Calculated properties

harmonic transition-state theory on RPBE//rev-vdW-DF2 predicts that the loss of one H atom from adsorbed CH2CHCH2 to the Ru(0001) surface, leaving CH2CHCH* and H* has a log10(kf/s⁻¹) at 200 °C of 10.2, a log10(kf/s⁻¹) at 300 °C of 10.7, a log10(kf/s⁻¹) at 400 °C of 11.0 and a log10 of the reverse rate constant in s⁻¹ at 300 °C, per site at unit coverages of 7.7.